Within PBEsol, the Y_La defect in RbLaS2 in R-3m (1 in 7) is found to have a ΔE_sub of 0.1 eV.
Within r2SCAN+D3(BJ), a sheet of AgP2BiSe6 in R-3 (2 layers) is found to have a mean nearest-neighbour distance of 2.327 Å, a distance between the outermost atomic planes of 10.30 Å and an average layer spacing d_avg of 6.736 Å.